At the r²SCAN level, Sr₂MnSeO₆ [C2/m] shows a highest spin magnetic moment among all atomic sites of 4.350 μ_B. At the GGA-PBE level, AlAs ((001) in-plane biaxial strain of -1%) shows an energy relative to the unstrained structure of 1.640 meV per atom and an average in-plane normal stress (+ tensile, − compressive) of -1.108 GPa.